First-principles data

When the reaction N-H* + Mo(NMe2)4 → N-Mo(NMe2)3* + HNMe2 (Mo(NMe2)4 = tetrakis(dimethylamido)molybdenum) on NH$_{2}$/NH-terminated amorphous Si$_{3}$N$_{4}$ (4.3 NH$_{2}$/nm², 4.3 NH/nm²) (1.16 nm² cell) is calculated with r²SCAN+rVV10 (remark: one patch of a glass that a learned potential made; the slab has a lower form), the d$_{TS}$(H–N) of the bond formed in the reaction is 1.24 angstrom, the d$_{TS}$(Mo–N) of the bond formed in the reaction is 2.47 angstrom, the N–H separation at the saddle point for the bond that breaks is 1.35 angstrom, the Mo–N separation at the saddle point for the bond that breaks is 2.14 angstrom, the lower bound on the imaginary frequency of the transition state is 1003 1/cm and the ZPE(TS) − ZPE(separated reactants) is -0.04 eV.
We ran r²SCAN+rVV10 on the reaction O-H* + SiH3(NiPr2) → O-SiH3* + HNiPr2 (first ligand exchange) on hydroxylated wurtzite ZnO(0001) surface with a bridging OH density of 5.6 nm⁻² (1.08 nm² cell) (remark: the polar slab has an unscreened field) and found that its d(H–N) at the TS (bond formed) is 1.28 angstrom, its d(Si–O) at the TS (bond formed) is 1.76 angstrom, its transition-state interatomic distance of the O–H bond broken in the reaction is 1.22 angstrom, its transition-state interatomic distance of the Si–N bond broken in the reaction is 1.97 angstrom and its lower bound on the imaginary frequency of the transition state is 681 1/cm.
We ran r²SCAN+rVV10 on the reaction Mo(PhEt)2 → C16H19Mo* + H* (by C-H scission, with the H going to the surface's N; Mo(PhEt)2 = bis(ethylbenzene)molybdenum) on TiN(100) (clean surface) (1.16 nm² cell) (remark: crowded by its periodic images) and found that its d$_{TS}$(H–N) of the bond formed in the reaction is 1.25 angstrom, its C–H separation at the saddle point for the bond that breaks is 1.49 angstrom and its lower bound on the imaginary frequency of the transition state is 1175 1/cm.
When the reaction O-H* + Hf(NEtMe)4 → O-Hf(NEtMe)3* + HNEtMe (first ligand exchange) on monoclinic ZrO$_{2}$(-111) ALD starting surface with 4.5 bridging hydroxyls (OH) per nm² (1.33 nm² cell) is calculated with r²SCAN+rVV10 (remark: crowded by its periodic images), the d(H–N) at the TS (bond formed) is 1.46 angstrom, the d(Hf–O) at the TS (bond formed) is 2.89 angstrom, the transition-state interatomic distance of the O–H bond broken in the reaction is 1.09 angstrom, the transition-state interatomic distance of the Hf–N bond broken in the reaction is 2.25 angstrom and the lower bound on the imaginary frequency of the transition state is 180 1/cm.
When the reaction O-H* + Hf(NMe2)4 → O-Hf(NMe2)3* + HNMe2 (Hf(NMe2)4 = tetrakis(dimethylamido)hafnium) on disordered RuO$_{2}$ adlayer on Ru(0001) with surface OH coverage of 3.8 per nm² (model of native RuOx on Ru) (1.57 nm² cell) is calculated with r²SCAN+rVV10 (remark: one patch of a glass that a learned potential made), the d$_{TS}$(H–N) of the bond formed in the reaction is 1.02 angstrom, the d$_{TS}$(Hf–O) of the bond formed in the reaction is 2.83 angstrom, the O–H separation at the saddle point for the bond that breaks is 2.15 angstrom, the Hf–N separation at the saddle point for the bond that breaks is 2.39 angstrom, the lower bound on the imaginary frequency of the transition state is 22 1/cm and the ZPE(TS) − ZPE(separated reactants) is 0.13 eV.
We ran r²SCAN+rVV10 on the reaction Mo(NtBu)2(NMe2)* + H2 → MoH(NtBu)2* + HNMe2 on O-bound bis(tert-butylimido)(dimethylamido)molybdenum fragment from the reaction of Mo(NtBu)2(NMe2)2 with surface O-H (byproduct HNMe2) on amorphous Al$_{2}$O$_{3}$ having 7.2 OH per nm² (2.22 nm² cell) (remark: one patch of a glass that a learned potential made; the precursor's own reaction is doubtful; the slab has a lower form) and found that its d$_{TS}$(H–N) of the bond formed in the reaction is 1.69 angstrom, its d$_{TS}$(Mo–H) of the bond formed in the reaction is 1.93 angstrom, its transition-state distance of the cleaved H-H bond is 0.84 angstrom, its Al–N separation at the saddle point for the bond that breaks is 1.94 angstrom, its Mo–N separation at the saddle point for the bond that breaks is 2.80 angstrom and its lower bound on the imaginary frequency of the transition state is 400 1/cm.
We ran r²SCAN+rVV10 on the reaction Mo(NtBu)2(NMe2)* + H2 → MoH(NtBu)(NHtBu)(NMe2)* on O-bound bis(tert-butylimido)(dimethylamido)molybdenum fragment from the reaction of Mo(NtBu)2(NMe2)2 with surface O-H (byproduct HNMe2) on amorphous SiO$_{2}$ having 4.1 OH per nm² (1.45 nm² cell) (remark: one patch of a glass that a learned potential made; the slab has a lower form) and found that its d$_{TS}$(H–N) of the bond formed in the reaction is 1.28 angstrom, its d$_{TS}$(Mo–H) of the bond formed in the reaction is 2.23 angstrom, its transition-state distance of the cleaved H-H bond is 1.08 angstrom and its lower bound on the imaginary frequency of the transition state is 1304 1/cm.
We ran r²SCAN+rVV10 on the reaction C6H6N* + H2 → aniline + H* at a full inhibitor layer of aniline (bound by aniline + OH* → C6H6N* + H2O; 3.9 per nm²) on a-Ta$_{2}$O$_{5}$ with a surface OH coverage of 4.7 per nm² (1.27 nm² cell) (remark: one patch of a glass that a learned potential made; the slab has a lower form) and found that its d$_{TS}$(H–N) of the bond formed in the reaction is 1.46 angstrom, its d$_{TS}$(H–Ta) of the bond formed in the reaction is 1.98 angstrom, its transition-state distance of the cleaved H-H bond is 0.88 angstrom, its N-Ta interatomic distance at the TS geometry (shorter of two bonds broken in the reaction) is 2.22 angstrom, its nitrogen–tantalum distance in the transition state for the longer of the two such bonds broken in the reaction is 3.53 angstrom and its lower bound on the imaginary frequency of the transition state is 491 1/cm.
When the reaction NH2* + H2S → SH* + NH3 (surface group's replacement) on GaN(10-10), with one NH2 on each top Ga and one H on each top N (0.99 nm² cell) is calculated with r²SCAN+rVV10 (remark: the saddle covers only a later part of the step), the d(H–N) at the TS (bond formed) is 1.01 angstrom, the d(Ga–S) at the TS (bond formed) is 2.52 angstrom, the transition-state interatomic distance of the S–H bond broken in the reaction is 2.52 angstrom, the transition-state interatomic distance of the Ga–N bond broken in the reaction is 2.47 angstrom and the lower bound on the imaginary frequency of the transition state is 134 1/cm.
When the reaction O-H* + SiMe3(NMe2) → O-SiMe3* + HNMe2 (first ligand exchange) on Si(100)-(2×1), with one OH and one H on each dimer, and every OH on the same side of the row (1.18 nm² cell) is calculated with r²SCAN+rVV10, the d(H–N) at the TS (bond formed) is 1.03 angstrom, the d(Si–O) at the TS (bond formed) is 2.25 angstrom, the transition-state interatomic distance of the O–H bond broken in the reaction is 1.76 angstrom, the transition-state interatomic distance of the Si–N bond broken in the reaction is 1.92 angstrom and the lower bound on the imaginary frequency of the transition state is 109 1/cm.
We ran r²SCAN+rVV10 on the reaction O-H* + Sn(NMe2)4 → O-Sn(NMe2)3* + HNMe2 (first ligand exchange) on monoclinic HfO$_{2}$(001) ALD starting surface with 7.6 bridging hydroxyls (OH) per nm² (1.06 nm² cell) (remark: crowded by its periodic images) and found that its d(H–N) at the TS (bond formed) is 1.40 angstrom, its d(Sn–O) at the TS (bond formed) is 2.18 angstrom, its transition-state interatomic distance of the O–H bond broken in the reaction is 1.13 angstrom, its transition-state interatomic distance of the Sn–N bond broken in the reaction is 2.13 angstrom and its lower bound on the imaginary frequency of the transition state is 178 1/cm.
We ran r²SCAN+rVV10 on the reaction O-H* + Hf(NMe2)4 → O-Hf(NMe2)3* + HNMe2 (first ligand exchange) on hydroxyl-covered (0001) face of hexagonal La$_{2}$O$_{3}$ with an areal density of 10.0 OH nm⁻² (1.20 nm² cell) and found that its d(H–N) at the TS (bond formed) is 1.43 angstrom, its d(Hf–O) at the TS (bond formed) is 2.19 angstrom, its transition-state interatomic distance of the O–H bond broken in the reaction is 1.13 angstrom, its transition-state interatomic distance of the Hf–N bond broken in the reaction is 2.38 angstrom and its lower bound on the imaginary frequency of the transition state is 287 1/cm.
We ran r²SCAN+rVV10 on the reaction O-H* + SiH3(NiPr2) → O-SiH3* + HNiPr2 (first ligand exchange) on OH-terminated amorphous InGaZnO$_{4}$ (6.9 OH/nm²) (1.16 nm² cell) (remark: one patch of a glass that a learned potential made) and found that its d(H–N) at the TS (bond formed) is 1.06 angstrom, its d(Si–O) at the TS (bond formed) is 2.74 angstrom, its transition-state interatomic distance of the O–H bond broken in the reaction is 1.67 angstrom, its transition-state interatomic distance of the Si–N bond broken in the reaction is 1.84 angstrom and its lower bound on the imaginary frequency of the transition state is 72 1/cm.
We ran r²SCAN+rVV10 on the reaction O-H* + SiMe3(NMe2) → O-SiMe3* + HNMe2 (first ligand exchange) on OH- and H-covered GaAs(110), each outermost Ga bearing one OH and each outermost As one H (1.35 nm² cell) and found that its d(H–N) at the TS (bond formed) is 1.07 angstrom, its d(Si–O) at the TS (bond formed) is 2.38 angstrom, its transition-state interatomic distance of the O–H bond broken in the reaction is 1.54 angstrom, its transition-state interatomic distance of the Si–N bond broken in the reaction is 1.88 angstrom and its lower bound on the imaginary frequency of the transition state is 105 1/cm.
When the reaction O-H* + HfCp(NMe2)3 → O-Hf(C5H5)(NMe2)2* + HNMe2 (HfCp(NMe2)3 = (cyclopentadienyl)tris(dimethylamido)hafnium) on Cu$_{2}$O(100) with bridging OH at an areal density of 5.6/nm², standing in for copper's native oxide (1.43 nm² cell) is calculated with r²SCAN+rVV10, the d$_{TS}$(H–N) of the bond formed in the reaction is 1.41 angstrom, the d$_{TS}$(Hf–O) of the bond formed in the reaction is 2.67 angstrom, the O–H separation at the saddle point for the bond that breaks is 1.11 angstrom, the Hf–N separation at the saddle point for the bond that breaks is 2.20 angstrom, the lower bound on the imaginary frequency of the transition state is 207 1/cm and the ZPE(TS) − ZPE(separated reactants) is -0.03 eV.
When the reaction O-H* + Mo(NMe2)4 → O-Mo(NMe2)3* + HNMe2 (Mo(NMe2)4 = tetrakis(dimethylamido)molybdenum) on wurtzite CoO(0001) with 5.7 bridging OH per nm² (a model of cobalt's native oxide) (1.40 nm² cell) is calculated with r²SCAN+rVV10, the d$_{TS}$(H–N) of the bond formed in the reaction is 1.59 angstrom, the d$_{TS}$(Mo–O) of the bond formed in the reaction is 2.18 angstrom, the O–H separation at the saddle point for the bond that breaks is 1.05 angstrom, the Mo–N separation at the saddle point for the bond that breaks is 2.18 angstrom, the lower bound on the imaginary frequency of the transition state is 88 1/cm and the ZPE(TS) − ZPE(separated reactants) is 0.00 eV.
When the reaction NH2* + H* → NH3(g) (recombinative desorption) at an adatom and the nearest rest atom (N-H and In-NH2) on (2×2) N-adatom reconstruction of InN(0001) (otherwise H-covered) (1.30 nm² cell) is calculated with r²SCAN+rVV10, the d(H–N) at the TS (bond formed) is 1.28 angstrom, the transition-state interatomic distance of the N–H bond broken in the reaction is 1.43 angstrom, the transition-state interatomic distance of the In–N bond broken in the reaction is 2.32 angstrom and the lower bound on the imaginary frequency of the transition state is 1315 1/cm.
We ran r²SCAN+rVV10 on the reaction N-H* + N-Hf(NH2)3* → (N)2Hf(NH2)2* + NH3 (condensation; following N-H* + HfCl4 → N-HfCl3* + HCl and then N-HfCl3* + NH3 → N-HfCl2(NH2)* + HCl and then N-HfCl2(NH2)* + NH3 → N-HfCl(NH2)2* + HCl and then N-HfCl(NH2)2* + NH3 → N-Hf(NH2)3* + HCl; the grafted Hf is bonded to one NH and one NH2 of the surface) on NH$_{2}$- and H-covered AlN(10-10), each outermost Al bearing one NH$_{2}$ and each outermost N one H (0.93 nm² cell) and found that its d(H–N) at the TS (bond formed) is 1.36 angstrom, its transition-state interatomic distance of the N–H bond broken in the reaction is 1.28 angstrom, its transition-state interatomic distance of the Hf–N bond broken in the reaction is 2.18 angstrom and its lower bound on the imaginary frequency of the transition state is 1030 1/cm.